Calculated properties

[PBEsol] N8Sc7Y [#47], Al(Sc) (site 3 of 4), 1 out of 14: calculated HOMO-LUMO gap = 0.000 eV
[PBEsol] Nb5Ta2, (0001) thin film, ~13 Å thick ({111} of the parent cubic lattice), outermost Ta replaced by Mo: work function φ = 4.2 eV
[r²SCAN] FePdTe2 (10-10) [#164], 10.3-Å-thick slab: mean nearest-neighbour (NN) spacing = 2.727 Å, extent of the slab's atomic coordinates along the surface normal = 9.772 Å, shortest nearest-neighbor distance = 2.698 Å
[PBEsol] CGe2 (100) [#119], 7.0-Å-thick slab: calculated Eg = 0.0 eV